Computed values

crystal & system & theory & remark & 0/-2 transition energy with respect to the valence-band top of monoclinic HfO$_2$ [eV] \\
\hline
missing O atom with 2 La in place of 2 of its Hf neighbours near the interface of monoclinic HfO$_2$(001) on amorphous SiO$_2$ & at a depth of 0.2 Å in monoclinic HfO$_2$ from interface 1 & TASK & one site in one model; the defect moves or rebonds away from this site; the same calculation in HSE06 missed its lab check & 4.52 \\